Simulation summary

At the DFT-r2SCAN level, Al2GaIn5P6Sb2 (Fmm2) (remark: doubtful) shows a direction-averaged hole mass mh (harmonic mean) of 0.303 mₑ.
According to DFT-PBE, HfBa3O5 (I4/mcm) (remark: doubtful) has a direction-averaged hole mass mh (harmonic mean) of 1.226 mₑ.
At the PBEsol+D3 level, sodium metaantimonite (C2/c) shows a direction-averaged hole mass mh (harmonic mean) of 0.960 mₑ.
According to PBE+D3(BJ), Bi2S2ICl (Pmn2_1) has a direction-averaged hole mass mh (harmonic mean) of 0.856 mₑ and a mixing enthalpy with respect to Pnma BiSCl and Pnma BiSI of 6.973 meV/atom.
According to DFT-r2SCAN, K5BaSrSb3 (I-4m2) has a direction-averaged hole mass mh (harmonic mean) of 0.719 mₑ and a frequency of the highest optical mode at Γ in the computed cell of 133.4 cm^-1.
At the DFT (LDA) level, a two-dimensional structure of AgScP2S6 (P-31c) (2-layer) (remark: doubtful) shows a direction-averaged hole mass mh (harmonic mean) of 2.301 mₑ.
At the DFT-PBE level, MoCrBiAgO8 (I-4) (remark: doubtful) shows a direction-averaged hole mass mh (harmonic mean) of 6.379 mₑ.
At the r2SCAN+rVV10 level, Ga6TeSe3S2 (Cm) shows a direction-averaged hole mass mh (harmonic mean) of 0.309 mₑ.
According to SCAN, TiZrHf2O8 (I-4) has a direction-averaged hole mass mh (harmonic mean) of 1.625 mₑ.
At the GLLB-SC level, SnGe3Si8 (C2) shows a direction-averaged hole mass mh (harmonic mean) of 0.206 mₑ.
At the DFT (LDA) level, a sheet of SnGeSe2 (Pmc21) (1 layer) shows a direction-averaged hole mass mh (harmonic mean) of 0.205 mₑ.
According to PBE+D3(BJ), a sheet of SnO (Pmn21) (4 layers) (remark: doubtful) has a direction-averaged hole mass mh (harmonic mean) of 1.553 mₑ.
At the DFT-r2SCAN level, Ca2SrAsBr3 (P4/mmm) shows a direction-averaged hole mass mh (harmonic mean) of 0.379 mₑ, a Voigt–Reuss–Hill shear modulus of 23.48 GPa, a VRH Young's modulus of 57.81 GPa, a mixing enthalpy with respect to Pm-3m Ca3AsBr3 and Pm-3m Sr3AsBr3 of 18.27 meV/atom, a Poisson's ratio (Voigt–Reuss–Hill average) of 0.231 and a polycrystalline longitudinal sound velocity of 4.308 km s⁻¹.
At the DFT-PBE level, Sc3GaB2N6 (Cm) shows a direction-averaged hole mass mh (harmonic mean) of 1.048 mₑ.
At the DFT-PBEsol level, Ga3AlIn2N6 (P1) shows a direction-averaged hole mass mh (harmonic mean) of 0.401 mₑ, a Voigt–Reuss–Hill shear modulus of 87.57 GPa, a VRH Young's modulus of 224.6 GPa, a frequency of the highest optical mode at Γ in the computed cell of 678.5 cm^-1, a mixing enthalpy with respect to Cmc21 InAl2N3 and Cmc21 InGa2N3 of 1.483 meV/atom and a Poisson's ratio (Voigt–Reuss–Hill average) of 0.282.
According to DFT-r2SCAN, SnSi2GeO8 (P1) (remark: doubtful) has a direction-averaged hole mass mh (harmonic mean) of 3.284 mₑ.
According to DFT-PBEsol, HfSiC2 (R3m) (remark: doubtful) has a direction-averaged hole mass mh (harmonic mean) of 1.118 mₑ.
At the DFT-PBEsol level, Na3LiCu4O4 (Imm2) shows a direction-averaged hole mass mh (harmonic mean) of 3.033 mₑ and a frequency of the highest optical mode at Γ in the computed cell of 619.1 cm^-1.
According to DFT-PBEsol, SbAsTa2O8 (P1) has a direction-averaged hole mass mh (harmonic mean) of 1.110 mₑ, a Voigt–Reuss–Hill shear modulus of 51.55 GPa, a VRH Young's modulus of 127.2 GPa, a frequency of the highest optical mode at Γ in the computed cell of 804.1 cm^-1, a mixing enthalpy with respect to Pc AsTaO4 and Pc SbTaO4 of 3.207 meV/atom and a Poisson's ratio (Voigt–Reuss–Hill average) of 0.234.
At the PBEsol+U level, CdZnAl3GaO8 (R3m) shows a direction-averaged hole mass mh (harmonic mean) of 1.096 mₑ and a mixing enthalpy with respect to F-43m CdZnGa4O8 and F-43m CdZnAl4O8 of 3.785 meV/atom.
At the GLLB-SC level, Zn2PI (R3m) shows a direction-averaged hole mass mh (harmonic mean) of 0.263 mₑ.
According to DFT-PBE, ZrHfSr2O6 (P2_1/c) (remark: doubtful) has a direction-averaged hole mass mh (harmonic mean) of 4.937 mₑ.
At the r2SCAN+D3(BJ) level, a two-dimensional structure of ordered InTe0.5Se0.5 (Pmn2_1) (1 monolayer) (remark: doubtful) shows a direction-averaged hole mass mh (harmonic mean) of 4.114 mₑ.
At the DFT (LDA) level, Ge4SSeTe2 (Pm) (remark: doubtful: the gap is so narrow that the bands may be inverted) shows a direction-averaged hole mass mh (harmonic mean) of 0.282 mₑ.